Calculated properties

* GaIrZr<sub>4</sub> (I422, tetragonal), (100) surface plane, 6.6-Å-thick slab: GGA-PBEsol surface energy γ 2.06 J/m2
* IrRh (Pmmn, orthorhombic): r²SCAN+SOC (remark: doubtful) average electron speed at the Fermi level 4.482 10⁵ m/s
* MgPb2S3 (Immm), (010) surface, 11.5 Å film: r²SCAN+rVV10 E<sub>vac</sub> − E<sub>CBM</sub> 3.10 eV
* LaNiAu2 (Cmcm): vdW-DF-C09 (remark: doubtful: it includes the strain energy of another functional's geometry) formation energy -0.57 eV per atom